Simulation summary

Mg2SiO4 [Cmc21], As substituting for Si, 1 in 6 by HSE06 => cell parameter a 2.804 Å, unit-cell parameter b 9.457 Å, lattice parameter c 9.396 Å, average nearest-neighbor distance at the 6-coordinate dopant site 1.980 Å, change in average atomic volume 2.955 %
BaMgAg [I4/mmm, #139], (100) facet, 7.1-Å-thick slab by LDA => average DOS within approximately ±0.2 eV of the Fermi level 0.715 states/eV per atom
InAl₂BN₄ [P-42m, #111], Ti_In, 1/8 substitution by r2SCAN+D3(BJ)-ATM (remark: doubtful: it includes the strain energy of another functional's geometry) => energy of substitution -2.91 eV
Mn₃V₃Si₂ [Pn-3m, #224] by WC => average DOS within approximately ±0.4 eV of the Fermi level 1.228 states/eV per atom, spin polarization around the Fermi energy 20.97 %, maximum site-projected spin moment 1.189 μ_B
Ca₂Cu₄ZnGe₃ [P-4m2, #115], V_Cu⁰ (site 2 of 3), pure-element reservoirs, 30-atom supercell by r2SCAN (remark: doubtful: it includes the strain energy of another functional's geometry) => defect formation enthalpy ΔH_f 0.94 eV
AlGeO₃ [P-31m, #162], (10-10) facet, 8.4-Å-thick slab by MS-PBEl => E_vac − E_CBM 3.10 eV
SnPt₂STe₄Se [Cm, #8] by vdW-DF3-opt1 (remark: doubtful: it includes the strain energy of another functional's geometry) => formation enthalpy -0.31 eV/atom
Si2SeS [P1] by LDA (remark: doubtful: the gap is so narrow that the bands may be inverted) => electron band mass 0.33 m₀
TiSnPtSe6 [P312], sheet, 4 layers by rVV10 (remark: doubtful: the gap is so narrow that the bands may be inverted) => electron band mass 0.58 m₀
Zr₃GeSi [C2/m, #12], V_Zr⁰ (next to 4 Ge and 2 Si), pure-element reservoirs, 30-atom supercell by rev-vdW-DF2 (remark: doubtful: it includes the strain energy of another functional's geometry) => defect formation enthalpy ΔH_f 3.80 eV
Cu₂CdGeSSe₃ [Cm, #8], (010) facet, 12.0-Å-thick slab by r2SCAN => E_vac − E_CBM 4.58 eV
Ca₂HfIr₃ [P6₃/mmc, #194] by PBEsol => average DOS within approximately ±0.4 eV of the Fermi level 0.657 states/eV per atom, Hill-averaged shear modulus G_H 52.31 GPa, E_Hill 140.2 GPa, C11 241.5 GPa, C12 94.69 GPa, C13 96.52 GPa
Mg₁₂InSn₃ [P4/mmm, #123], Sn_Mg⁰ (site 3 of 5), pure-element reservoirs, 32-atom supercell by r2SCAN => defect formation enthalpy ΔH_f 0.40 eV
PtAu5Cu6 [Immm] by HSE06 => average DOS within approximately ±0.4 eV of the Fermi level 0.194 states/eV per atom
YScRhPt [P4mm, #99], (110) facet, 11.7-Å-thick slab by r2SCAN => average nearest-neighbor distance 2.758 Å, geometric slab thickness excluding atomic radii 9.791 Å, separation of the closest pair of atoms 2.613 Å
GaAlS₂Se [Cmc2₁, #36] by MACE-MPA-0+D3(BJ) (machine-learned potential) => compression modulus 36 GPa
Ni₄AgAuSn₈ [C2/m, #12] by MACE-MPA-0 (machine-learned potential) => volume per atom 20.5 A^3/atom
Rb2TiBr6 [Fm-3m], In substituting for Ti, 1 in 4 by N12 (remark: doubtful: it includes the strain energy of another functional's geometry) => energy of substitution 3.14 eV
CsCdVCl₆ [P312, #149], Xeᵢ⁰, 27-site supercell by HSE06 (remark: doubtful) => computed maximum gap around the Fermi energy 2.969 eV
Mg₂Y₃Ag [P4/mmm, #123], V_Mg⁰, 24-site supercell by HSE06 => average DOS within approximately ±0.4 eV of the Fermi level 0.769 states/eV per atom
Ti3GaAl2, (100) film, about 8 Å thick ({112} on the underlying tetragonal axes) by WC => average DOS within approximately ±0.2 eV of the Fermi level 1.217 states/eV per atom
Sr4S3 [R-3m] by PET-MAD-S 1.6 (machine-learned potential) (remark: without LO-TO splitting) => maximum zone-center phonon frequency (no LO-TO splitting) 255 cm⁻¹
LiFeAl₂O₆ [C2/m, #12], Mn_Fe, 1/5 substitution by r2SCAN (remark: not the ground state) => total magnetic moment per cell 14 μ_B, maximum site-projected spin moment 2.572 μ_B
tetragonal SrHfO3 [I4/mcm] by CAM-B3LYP => computed maximum gap around the Fermi energy 8.928 eV, computed HOMO-LUMO gap 8.928 eV; vs lab value: SrHfO3 (cubic perovskite, Pm-3m): band gap = 6.1 eV
La₂PtPd [R-3m, #166] by HISS => computed E_gap 0.00 eV
Au₄Cu₂Li₂Zn [C2/m, #12] by r2SCAN => computed E_gap 0.00 eV
Ga4PAsSb2 [R3m] by vdW-DF-cx => average DOS within approximately ±0.4 eV of the Fermi level 0.048 states/eV per atom
Ti₃Ta₄NbC₄ [P3m1, #156] by MACE-MPA-0 (machine-learned potential) => C44 37.30 GPa, Voigt-Reuss-Hill Poisson ratio ν_VRH 0.345
H₂InAsO₅ [P-1, #2], Zn_In, 1/4 substitution by HSE06 => computed HOMO-LUMO gap 2.262 eV, total magnetic moment per cell 1 μ_B, maximum site-projected spin moment 0.550 μ_B
Hg₂ZnSe₃ [P3m1, #156], (11-20) facet, 6.3-Å-thick slab by PBEsol+D3(BJ) => computed smallest direct gap 1.037 eV
LaTi₂AlO₆ [Pmc2₁, #26] by PBEsol => average DOS within approximately ±0.4 eV of the Fermi level 0.431 states/eV per atom
InSbTe₂ [P2₁/m, #11], ultrathin sheet, 1-layer-thick film by HSE06 => computed E_gap 0.00 eV